Simulation summary

With PBEsol, we obtain for KMoCl6 (R-3, No. 148) a theoretical density of 2.576 g cm⁻³, an average nearest-neighbor distance of 2.432 Å, an a-axis length of 6.557 Å, a lattice constant c of 18.07 Å and a ⟨d⟩ from the K site to its 6 NNs of 3.198 Å.

Calculations on Ge2SeTe (R3m) with HLE17 yield an electron band mass of 0.28 mₑ.

With PBEsol, we obtain for SrZnAs (C2/m, No. 12) (remark: without LO-TO splitting) a highest optical phonon frequency at Γ of 195 1/cm.

Calculations on InGaSTe2 (Cc) (-0.5% biaxial strain in the (001) plane) with GW (G0W0 from HSE06) yield a theoretical direct gap Eg,dir of 2.521 eV.

Calculations on YNiB2 (Amm2, No. 38) (external pressure of 2 GPa) with MACE-MPA-0 (machine-learned potential) yield a cell volume per atom of 13.4 A^3/atom.

With vdW-DF3-opt1, we obtain for YScCu2Ga2 (P-3m1, No. 164) a cell volume per atom of 17.3 A^3/atom.

Calculations on Mg2HgZn3O6 (P3m1) with HSE06 yield a heat of formation of -1.68 eV per atom.

Calculations on CdGeI4 (P2/m, No. 10) with TPSS (remark: doubtful: it includes the strain energy of another functional's geometry) yield an excess enthalpy over a mechanical mixture of R-3m GeI2 and R-3m CdI2 of 4.758 meV/atom.

Calculations on SO2 (C2/c) with DD-RSH-CAM yield a theoretical direct gap Eg,dir of 4.614 eV.

With PBEsol, we obtain for ZrTaAlC (P-6m2, No. 187) a heat of formation of -0.66 eV per atom.

With WC, we obtain for SrPd4Ag (F-43m, No. 216) (remark: doubtful: it includes the strain energy of another functional's geometry) a heat of formation of -0.30 eV per atom.

Calculations on In4Al2NSb5 (Pm, No. 6) with HSE06 yield a heat of formation of -0.04 eV per atom.

With PET-OMat-S (machine-learned potential), we obtain for Ti3Pd3GeSi2 (P-62m, No. 189) an elastic constant C44 of 85.30 GPa, a Poisson's ratio νH in the Hill approximation of 0.327, a polycrystalline longitudinal sound velocity of 5.759 km s⁻¹, a S-wave velocity of the polycrystalline material of 2.921 km s⁻¹ and a Debye temperature ΘD from the average sound velocity of 392.0 K.

Calculations on Ta5Al (Cmmm, No. 65) with SevenNet-l3i5 (machine-learned potential) (remark: doubtful: it relaxed to a cell whose proportions differ from the given one's by over 8%) yield a bulk elastic modulus of 189 GPa.

Calculations on ordered Cd0.2Zn0.8Te (R3m, No. 160) with optB86b-vdW+U yield an electron band mass of 0.09 mₑ.

With PBEsol, we obtain for FeB-type titanium monosilicide (Pnma, No. 62) ((100)-plane biaxial strain: -0.8%) (remark: without LO-TO splitting) a highest optical phonon frequency at Γ of 473 1/cm.